Simulation summary

DFT-HSE06 run on orthorhombic BaSi₂ finished: calculated max. energy gap near EF = 1.273 eV, calculated gap between the highest occupied and lowest unoccupied levels = 1.273 eV [expt.: band gap 1.3 eV (orthorhombic BaSi2 type, 300 K, indirect)]
MACE-MPA-0 (machine-learned potential) run on NiPtCo₂Fe₂ (101̄0) (P3̄m1), thickness t = 3.5 Å finished: E_surf = 2.08 J/m2
DFT-HSE06 run on In₂IrCa (001) (Cmcm), thickness t = 8.0 Å finished: electron work function = 3.69 eV
DFT-r2SCAN run on FeLaCN (100) (P4/nmm), thickness t = 7.2 Å finished: mean nearest-neighbour distance = 1.821 angstrom, distance between the top and bottom atomic planes of the slab = 5.630 angstrom, shortest interatomic contact = 1.351 angstrom
DFT-r2SCAN run on ScMn2Ga4 (I4/mmm), (101) surface, 11.9 Å film finished: electron work function = 4.61 eV
r2SCAN+D3(BJ) run on BiSb₃Se₈ (P1) finished: average distance d_avg from Bi to the 5 nearest atoms = 2.893 angstrom
DFT-r2SCAN run on Ti7C2N5 (C2/m), P substituting for N (site 2 of 3), 20% P finished: electronic DOS in a window of about ±0.4 eV centered on the Fermi energy = 0.397 states/eV per atom
MACE-MPA-0 (machine-learned potential) run on SnCu₂P₂ (101̄1) (P3̄m1), thickness t = 8.8 Å finished: E_surf = 0.38 J/m2
DFT-PBEsol run on AlCo₆Ge (P4/mmm), neutral antisite Ge on the Al sublattice (Ge_Al), cell size N_atoms = 32 finished: electronic DOS in a window of about ±0.4 eV centered on the Fermi energy = 1.224 states/eV per atom, DOS spin polarization near EF = -63.92 %, cell spin magnetic moment = 30.82 μB, largest atomic spin magnetic moment = 1.611 μB
r2SCAN+rVV10+SOC run on AgSbSe (010) (Pnma), thickness t = 8.6 Å (remark: doubtful: it includes the strain energy of another functional's geometry) finished: E_surf = 0.45 J/m2
DFT-r2SCAN run on Ru₂SrBaO₆ (I4̄2m), Nb at the Ru position (Nb_Ru), substituted fraction x = 1/6 finished: a-axis lattice constant = 5.630 angstrom, c-axis length = 8.010 angstrom, average distance from the dopant site to its 6 nearest neighbors = 1.980 angstrom, volume change per atom = 0.978 %
r2SCAN+SOC run on Zn₂AuZr (110) (Fm3̄m), thickness t = 9.0 Å finished: electron work function = 4.29 eV
DFT-HSE06 run on In₇P₆Sb (Cm), Cd at the In position (Cd_In) (site 5 of 7), substituted fraction x = 1/21 finished: ΔE_sub = 0.31 eV
DFT-r2SCAN run on famatinite Cu3SbS4 (I-42m), Ga substituting for Sb, 1 in 4 finished: electronic DOS in a window of about ±0.4 eV centered on the Fermi energy = 0.385 states/eV per atom
DFT-PBEsol run on Se (111) (Pm3̄m), thickness t = 12.9 Å finished: E_surf = 0.44 J/m2 [expt.: Se (P3121): mean surface energy 0.291 J/m² (sessile drop)]
r2SCAN+D3(BJ) run on GaInAl₂TeSe₃ (Pm) (remark: doubtful: it includes the strain energy of another functional's geometry) finished: formation energy from the elements = -0.64 eV atom⁻¹